When YAg16Ga7B8S32 (#82) is calculated with r2SCANh, the magnetic moment is 0.0 μ_B/atom. We ran LDA on V8GaC4 (C2/m) and found that its magnetic moment is 0.0 μ_B/atom. We ran r2SCAN+rVV10 on Ni2AsTe2 (#194) and found that its magnetic moment is 0.0 μ_B/atom. We ran HSE06 on BeSiP2 (I-42d) and found that its magnetic moment is 0.0 μ_B/atom. When RhAg8 (I4/mmm) is calculated with r2SCAN, the magnetic moment is 0.0 μ_B/atom. When Ta2Pd3Se8 (#55) is calculated with r2SCAN, the magnetic moment is 0.0 μ_B/atom. When RuPt3 (P4/mmm) is calculated with r2SCAN, the magnetic moment is 0.0 μ_B/atom. When Ni3AlO6 (#11) is calculated with r2SCAN, the magnetic moment is 0.0 μ_B/atom. We ran r2SCAN+rVV10 on Ga2MoO6 (#136) and found that its magnetic moment is 0.0 μ_B/atom. When AgBe8Sn3Si4As16 (I-4) is calculated with r2SCAN, the magnetic moment is 0.0 μ_B/atom. When MgAl2Si2 (#164) is calculated with r2SCAN, the magnetic moment is 0.0 μ_B/atom. When TiWN2 (#62) is calculated with r2SCAN, the magnetic moment is 0.0 μ_B/atom. When GaGeTe (R-3m) is calculated with HSE06+D3, the magnetic moment is 0.0 μ_B/atom. We ran r2SCAN+rVV10 on Nd4O4S3 (#38) (remark: 4f moments left out) and found that its magnetic moment is 0.0 μ_B/atom. When Ca7LaF16 (#225) is calculated with PBE0 (remark: the magnetic order is undecided), the magnetic moment is 0.0 μ_B/atom. When Th5GeSe4 (#71) is calculated with r2SCAN+rVV10, the magnetic moment is 0.0 μ_B/atom. When CdI2-type palladium ditelluride is calculated with optB86b-vdW, the magnetic moment is 0.0 μ_B/atom. When Ca3PI3 (#214) is calculated with r2SCAN, the magnetic moment is 0.0 μ_B/atom. We ran HSE06 on wurtzite-derived Zn2SbN3 (Cmc21) and found that its magnetic moment is 0.0 μ_B/atom. We ran r2SCAN on Ti5Co (#63) and found that its magnetic moment is 0.0 μ_B/atom. When Sr20BiAu7O32 (#121) is calculated with r2SCANh, the magnetic moment is 0.0 μ_B/atom. When Ti2VO4 (C2/m) is calculated with HSE06, the magnetic moment is 0.0 μ_B/atom. We ran r2SCAN+rVV10 on Hf2Se (dihafnium selenide) (#129) and found that its magnetic moment is 0.0 μ_B/atom. When La2NiIr (#38) is calculated with r2SCAN, the magnetic moment is 0.0 μ_B/atom. We ran HSE06 on Sn2OF5 (#12) and found that its magnetic moment is 0.0 μ_B/atom. We ran r2SCAN on Ga2AlSb3 (#119) and found that its magnetic moment is 0.0 μ_B/atom. When Ag16Be8Si8Te31S (#1) is calculated with HSEsol, the magnetic moment is 0.0 μ_B/atom. When GdAsTe (Pnma) is calculated with r2SCAN+rVV10, the magnetic moment is 0.0 μ_B/atom. We ran r2SCAN on Cu3Al4 (Ia-3d) and found that its magnetic moment is 0.0 μ_B/atom. We ran r2SCAN+rVV10 on Ba3Cu11 (#71) and found that its magnetic moment is 0.0 μ_B/atom. We ran r2SCAN on MnPd5Si (#123) (remark: the magnetic order is undecided) and found that its magnetic moment is 0.0 μ_B/atom. We ran r2SCAN on Dy5Zn3 (#123) (remark: 4f moments left out; the magnetic order is undecided) and found that its magnetic moment is 0.2 μ_B/atom.